Simulation summary

1. an O vacancy with added H near the interface of amorphous SiO2 on amorphous InGaZnO4 (model 2), 5.7 Å into the amorphous SiO2 from interface 2: r2SCAN (remark: one site in one model; one charge is only metastable; the same calculation in HSE06 missed its lab check) transition level above valence band of amorphous InGaZnO4 (+1/0) 2.93 eV
2. O-vacancy defect with SH added, near the a-Al$_2$O$_3$/a-InGaZnO$_4$ heterointerface, distance from interface 1 into the amorphous InGaZnO$_4$: 0.2 Å: TASK (remark: one site in one model; a metastable level in HSE06; the glass itself may hold the carrier; the passivant doesn't stay bonded at the defect; the same calculation in HSE06 missed its lab check) transition level above valence band of amorphous InGaZnO4 (+3/+2) 1.69 eV, transition level above valence band of amorphous InGaZnO4 (+2/+1) 0.62 eV
3. H_i near the a-HfO$_2$/a-InGaZnO$_4$ interface, depth of 1.0 Å in amorphous InGaZnO$_4$ from interface 2, 1 O neighbor(s) in charge state +1, 1 Hf and 1 In neighbor(s) in charge state -1: TASK (remark: one site in one model; one charge is only metastable; includes a wider rearrangement of the stack; the same calculation in HSE06 missed its lab check) transition level above valence band of amorphous InGaZnO4 (+1/-1) 3.29 eV